DFT results

## outward migration of nitrogen at the Al/Ni-terminated (110) surface of NiAl, subsurface (up to 2.15 Å deep) → surface, most stable site of each, for the weakest-bound N at 5.7 atoms/nm² (4/cell), others still adsorbed
r²SCAN+rVV10 + harmonic transition-state theory on rescaled rev-vdW-DF2 geometries and vibrations results
remark: not checked against measurements
common logarithm of the first-order rate constant (s⁻¹) at 200 °C: 2.8
common logarithm of the first-order rate constant (s⁻¹) at 300 °C: 4.6
common logarithm of the first-order rate constant (s⁻¹) at 400 °C: 5.8